DFT results

Crystal	System	Functional	Remark	Result
the reaction Ir(C2H4)2(acac)* → Ir(CH3C(O)CHC(CH2)O)(C2H4)2* + H* on Ir(100)	acac: acetylacetonate	harmonic transition-state theory on r2SCAN+rVV10//rev-vdW-DF2	the same calculation in rev-vdW-DF2 missed its lab check on barriers; it probably has a faster way to split	base-10 logarithm of the forward reaction rate constant in s⁻¹ at 200 °C 9.0; base-10 logarithm of the forward reaction rate constant in s⁻¹ at 300 °C 9.7; base-10 logarithm of the forward reaction rate constant in s⁻¹ at 400 °C 10.2; log10 of the fraction of gas-phase collisions with the surface that lead to reaction at 300 °C 0.0
Mo(110)/w-Al0.67Sc0.33N(0001)/Mo(110) capacitor in short circuit	8 cation planes thick, ordered alloy with zigzag chains of the rarer cation, bcc Mo strained to fit the film, single domain, with 1/3 O added for each outermost cation at its top interface, polarized away from the top interface, planes counted from the interface that the polarization points away from	r2SCAN+rVV10	not checked against measurements; an interface reacted	out-of-plane polar shift between the cation and anion sublattices at cation layer 1 0.94 angstrom; out-of-plane polar shift between the cation and anion sublattices at cation layer 2 0.51 angstrom; out-of-plane polar shift between the cation and anion sublattices at cation layer 3 0.51 angstrom; out-of-plane polar shift between the cation and anion sublattices at cation layer 4 0.51 angstrom; out-of-plane polar shift between the cation and anion sublattices at cation layer 5 0.51 angstrom; out-of-plane polar shift between the cation and anion sublattices at cation layer 6 0.51 angstrom
a-GaZnO (Ga:Zn = 2:1)	Ga atom (neighbours O at 1.83, 1.83 and 1.94 Å; H at 1.60 Å; nearest metal Zn at 2.80 Å; 1.6 Å from the defect) at an O vacancy holding one H (charge +1; as H on metal; the missing O was bonded to 2 Ga and 2 Zn; nearest metals Ga at 2.2 Å, Zn at 2.4 Å, Ga at 2.4 Å, Zn at 2.6 Å and Ga at 3.5 Å)	LAK on r2SCAN geometries	such values missed their lab check; a learned potential made the glass	⁷¹Ga quadrupolar coupling constant C_Q 25.6 MHz; quadrupole asymmetry parameter η 0.43
a-InZnO (In:Zn = 1:3)	Zn atom (neighbours O at 1.93, 1.98, 2.02 and 2.04 Å; nearest metal Zn at 2.91 Å; 2.23 Å from the defect) at interstitial H (charge +1; as a hydroxyl; nearest metals Zn at 2.2 Å, Zn at 2.5 Å, In at 2.7 Å, In at 2.8 Å and Zn at 2.8 Å)	r2SCAN	not checked against measurements; a learned potential made the glass; without the cell's charged background, about 0.2 eV higher per unit of positive charge; with the core hole its sign may differ	Zn 1s XPS binding energy shift (initial-state approximation) referenced to the mean of all Zn sites in the defect-free film 0.29 eV; initial-state chemical shift of the Zn 1s XPS binding energy from the same atom's defect-free value 0.30 eV